HfZrO4 (space group Pc), Si on Hf's site, polar orthorhombic phase, Hf and Zr in alternate (001) planes, charge +1, spin 1/2, about C1 symmetry, nucleus: Zr with 7 O at 2.03 to 2.27 Å, 3.73 Å from the atom with the most spin; PBEsol on HSE06 geometries; e²qQ/h (⁹¹Zr) -28.7 MHz; site spin magnetisation (Voronoi-cell integration) 0.000 electrons
monoclinic ZrO2 (space group P21/c), interstitial C, charge +1, spin 1/2, about C1 symmetry, nucleus: Zr with 7 O at 2.07 to 2.37 Å and 1 C at 2.34 Å, 2.34 Å from the atom with the most spin; PBEsol on HSE06 geometries (remark: this charge is never the stable one); e²qQ/h (⁹¹Zr) 17.7 MHz; site spin magnetisation (Voronoi-cell integration) -0.001 electrons